r2SCAN gives ScCo2In (Fm-3m) an incompressibility of 101 GPa.

r2SCAN+U predicts that BaYNiO4 (Pnma) has a largest atomic magnetic moment of 1.00 μB, a saturation magnetisation μ_0M_s of 0.00 T and an energy of the lowest non-ferromagnetic order relative to the ferromagnetic state of -1 meV per magnetic atom.